formula & symmetry & system & method & remark & result \\
\hline
Ni7Au & P4/mmm, No. 123 & ε_biax = -4.5% in the (001) plane & DFT (PBE) & doubtful & energy relative to the unstrained cell 34.89 meV/atom \\
alpha-silicon nitride & - & applied [1-100]–[0001] shear of +1.5% & DFT (PBE) & - & energy relative to the unstrained cell 0.939 meV/atom; shear stress 1.876 GPa \\
alpha-GeTe & R3m & +2% biaxial strain in the (0001) plane, other dimensions held & DFT (PBEsol) & - & energy relative to the unstrained cell 7.351 meV/atom; mean in-plane stress, positive in tension 2.346 GPa \\
ZnCdGa4O8 & F-43m, No. 216 & under biaxial strain of -4.5% in the (001) plane, other dimensions fixed & SevenNet-l3i5 (machine-learned potential) & - & energy relative to the unstrained cell 56.30 meV/atom; mean in-plane stress, positive in tension -19.40 GPa \\
In4AlP2Sb3 & Imm2, No. 44 & ε_biax = -1% in the (001) plane & DFT (PBEsol) & - & energy relative to the unstrained cell 1.367 meV/atom; mean in-plane stress, positive in tension -0.741 GPa \\
MnCo & P4/mmm & -3% biaxial strain in the (110) plane, other dimensions held & MEAM (force field) & - & energy relative to the unstrained cell 26.19 meV/atom; mean in-plane stress, positive in tension -13.18 GPa \\
Zn3GeO4 & R3m, No. 160 & ε_biax = +0.5% in the (0001) plane & rev-vdW-DF2 & - & energy relative to the unstrained cell 0.379 meV/atom; mean in-plane stress, positive in tension 1.143 GPa \\
InGaN2 & Cm & -1% uniaxial strain along [010] & DFT (PBEsol) & - & energy relative to the unstrained cell 0.849 meV/atom; uniaxial stress, positive in tension -2.047 GPa \\